{"compound": "Ti3GeO8", "space_group": "P3m1", "system": "+1% biaxial strain in the (11-20) plane", "method": "DFT-PBEsol", "perpendicular strain ε_⊥ along the (11-20) normal [%]": -1.353}